DFT results

Within r²SCAN, delafossite silver cobalt oxide in R-3m is found to have a volume of 10.9 Å³ per atom. Within r²SCAN, the (110) face of tetragonal PdLiH in P4/mmm is found to have a work function of 3.96 eV.